{"compound": "Li2PuAu2Sb2", "space_group": "R-3m", "method": "r2SCAN", "average volume per atom [A^3/atom]": 21.0}